{"compound": "bromine-modified silicon (100) (starting surface: clean, p(2×2) asymmetric dimers, amount added: 5.1 atoms/nm²)", "system": "recoil ejection of SiBr from the surface, kick along the outward normal to the group SiBr as a whole, which has 3 Si-Si bonds to the surface and whose Si lies 2.10 Å below the highest atom, 1.18 nm² cell at 0 K, one trajectory after a recoil of 17.2 eV", "method": "r2SCAN molecular dynamics", "SiBr displacement along the outward normal at t = 77.57 fs [Å]": 3.56, "SiBr displacement along the outward normal at t = 90.94 fs [Å]": 4.08, "SiBr displacement along the outward normal at t = 102.69 fs [Å]": 4.53}